crystal & space group & system & method & ionization energy [eV] \\
\hline
tetragonal Mn$_{2}$TiO$_{6}$ & No. 136 & (110) face & r²SCAN & 7.6 \\
rhombohedral Y$_{6}$IrO$_{12}$ & No. 148 & (0001) face & r²SCAN & 5.8 \\